Ga3Co2Mn (P4/mmm, no. 123), (110)-oriented surface, 3.9 Å thick; DFT-HSE06 (remark: doubtful: it includes the strain energy of another functional's geometry); specific surface energy: 0.7 J/m^2